First-principles data

Formula; Space group; Case; Theory; Remark; Result
TiS; P6_3/mmc; +1.5% shear deformation between [11-20] and [1-100]; HSE06; without LO-TO splitting; highest Γ-point phonon frequency 355 cm^-1
Pb2CdSnSe4; R3m; [0001] axis strained uniaxially by +0.8%; MACE-MPA-0 (machine-learned potential); -; lowest ω_opt(Γ) (< 0 if imaginary) 37.29 cm^-1
MgIrGa; I4mm; -; HSE06; -; lowest ω_opt(Γ) (< 0 if imaginary) 172.4 cm^-1
CaScCu2Pb2; P-3m1; +1.5% biaxial strain in the (0001) plane, other dimensions held; SevenNet-0 (machine-learned potential); without LO-TO splitting; highest Γ-point phonon frequency 157 cm^-1